First-principles data

PBEsol+D3(BJ) predicts that the (110) face of AuAlGa (F-43m, No. 216) (4.3 Å thick) (remark: doubtful: it includes the strain energy of another functional's geometry) has a surface energy of 1.46 J/m2.
HSEsol predicts that Ti2SnSiO8 (I-4m2) has a computed electronic band gap of 3.74 eV.
HSE06@PBE predicts that a neutral S antisite on the Sn site (next to 2 S and 4 Se) in a sheet of SnSSe (periodic cell with 36 atoms) has an electron affinity χ of 5.14 eV.
PBEsol predicts that substitutional In on the Al site in AlZn (P-6m2, No. 187) (1 in every 18 substituted) has a length of lattice vector a of 2.811 Å, a cell parameter along the c axis of 4.591 Å, an avg. dopant–NN distance (12 neighbors) of 2.880 Å and a change in cell volume per atom of 1.610 %.
Measurements on undoped InP (sphalerite, F-43m) find a band gap of 1.35 eV (at Γ). PBE predicts that substitutional Sn on the In site in InP (I-4m2, No. 119) (-0.5% biaxial strain in the (001) plane, 1/16 doping) has a computed max. energy gap near EF of 0.311 eV and a computed occupied-unoccupied gap of 0.000 eV.
SevenNet-l3i5 (machine-learned potential) gives FeCoNi (P2/m, No. 10) a volume of 11.3 Å3/atom.
PBE+D3(BJ) gives a neutral Te antisite on the Se site (next to 3 Ti) in ordered Hf0.5Ti0.5SeTe (P3m1, No. 156) (periodic cell with 24 atoms) a density of electronic states g(E) within roughly 0.4 eV on either side of the Fermi level of 0.352 states/eV per atom.
Experiment gives Nb2O5 (phase not stated) an ionisation energy of 7.79 eV. LDA predicts that the (100) surface of R-Nb2O5 (C2/m) (6.4 Å film) has an E_vac − E_VBM of 6.13 eV.
PBEsol gives the (110) face of TiSiGe (F222, No. 22) (6.3 Å thick) a surface energy of 1.85 J/m2.
PBE+D3 predicts that the neutral Ga self-interstitial in ordered In0.5GaAl0.5Se3 (R3, No. 146) (30 atoms per supercell, pure elements as reference) (remark: doubtful: it includes the strain energy of another functional's geometry) has an E_form of -0.29 eV.
MACE-MPA-0 (machine-learned potential) predicts that HfZr2N3 (C2/m, No. 12) has a volume of 12.0 Å3/atom.
PBEsol gives SrPd4Pt (Cmmm, No. 65) a computed electronic band gap of 0.00 eV.
PBE gives the (001) surface of rock-salt LiCl (Fm-3m) (12.9 Å film) an electron affinity χ of 1.23 eV.
PBE gives the (100) face of PdPtGeSi (Pmn2_1, No. 31) (5.4 Å thick) (remark: doubtful: it includes the strain energy of another functional's geometry) a surface energy of 1.35 J/m2.
PBE predicts that ordered Cd0.25Mg0.5Zn0.25O (Amm2, No. 38) (remark: doubtful) has a harmonic mean of the directional hole effective masses of 2.568 m_0.
PBEsol predicts that substitutional Au on the Mg site (3-fold site) in Mg2AsI (P3m1, No. 156) (-0.75% biaxial strain in the (0001) plane (indexed on the ordered cell), 1 in 18) has a substitutional energy of 1.61 eV.
r2SCAN+D3(BJ) gives a neutral Mo vacancy in NbMoSe3Te (P3m1) (24-atom cell) an avg. 1NN radial relaxation around the defect (+ outward, − inward) of 0.040 Å and a maximum atomic displacement in the host lattice of 0.094 Å.
In the lab, CuI (F-43m) shows an electron affinity of 3 eV. PBE+D3(BJ) gives a 2D form of CuI (P3m1, No. 156) (3-layer stack) an electron affinity χ of 3.00 eV.
PBE predicts that substitutional P on the S site (next to 3 Cd and 1 Hg) in Cd2HgS2Se (P3m1, No. 156) (1 in every 12 substituted) (remark: doubtful) has a net spin magnetization integrated over the cell of 0.138 μB and a highest spin moment of any atom of 0.018 μB.
r²SCAN predicts that Sn3PbSeS3 (P4/mmm, No. 123) has a Hill shear modulus of 31.51 GPa, an E_Hill of 79.95 GPa, a polycrystalline Poisson's ratio ν (Hill average) of 0.269, a longitudinal acoustic velocity (polycrystalline average) of 4.094 km s⁻¹, a shear sound speed (polycrystalline) of 2.302 km s⁻¹ and a Debye temperature from elastic wave velocities of 258.1 K.
PET-OMat-S (machine-learned potential) predicts that TiNbRu2 (P4/mmm, No. 123) (remark: without LO-TO splitting) has a maximum zone-center phonon frequency (no LO-TO splitting) of 291 cm-1.
PBEsol gives Ag (R-3m) a density of electronic states g(E) within roughly 0.2 eV on either side of the Fermi level of 0.282 states/eV per atom and a mean carrier speed at the Fermi energy of 13.19 10⁵ m/s.
r²SCAN predicts that the (10-10) face of ordered Sn0.5Ge0.5 (P6_3mc, No. 186) (H-passivated thin film, t = 3.7 Å) has an E_vac − E_VBM of 4.98 eV.
HSE06@PBE predicts that a 2D form of BiSbSeTe2 (R3m, No. 160) (1L) has a computed direct gap Eg,dir of 1.454 eV.